DFT results

Compound & Symmetry & Case & Functional & Remark & Result \\
\hline
rhombohedral Zr$_6$NO & R-3, no. 148 & point defect S$_\text{N}$, 1 of 4 replaced & HSEsol & - & N(E) within ~0.4 eV of E$_F$ 0.385 states/eV per atom \\
tetragonal ZrTiSi$_2$Te$_2$ & P4mm, no. 99 & - & DFT-HSE06 & doubtful: it relaxed to a cell whose proportions differ from the given one's by over 8% & N(E) within ~0.4 eV of E$_F$ 0.213 states/eV per atom \\
Mo3B4 & Immm & - & rev-vdW-DF2 & - & N(E) within ~0.4 eV of E$_F$ 0.415 states/eV per atom \\
orthorhombic Sc$_5$Ga$_2$Sn & Fmmm, no. 69 & - & r²SCAN+rVV10 & - & N(E) within ~0.4 eV of E$_F$ 0.936 states/eV per atom \\
tetragonal IrRh$_2$Pt & P4/mmm, no. 123 & point defect Mn$_\text{Rh}$, 1 of 16 replaced & DFT-r2SCAN & - & N(E) within ~0.4 eV of E$_F$ 1.118 states/eV per atom; spin polarisation near the Fermi level 0.14 %; largest local spin magnetic moment μ$_{spin}$ 3.827 μ_B \\
Hf3VC4 & Pm-3m & neutral Hf vacancy, 32-atom cell & DFT-HSE06 & - & N(E) within ~0.4 eV of E$_F$ 0.132 states/eV per atom \\
tetragonal Ba$_3$Pd$_4$Au$_4$ & I-42m, no. 121 & neutral point defect Au$_\text{Pd}$, 33 atoms per supercell & DFT-HSE06 & doubtful: the average over energy may be far from the value at the Fermi level itself, and can even change the other way & N(E) within ~0.4 eV of E$_F$ 0.152 states/eV per atom \\
tetragonal Ti$_2$Ni$_2$Cu$_2$InAl & P-4m2, no. 115 & neutral point defect V$_\text{Ti}$ (8-fold site), 32 atoms per supercell & DFT-r2SCAN & - & N(E) within ~0.4 eV of E$_F$ 0.558 states/eV per atom \\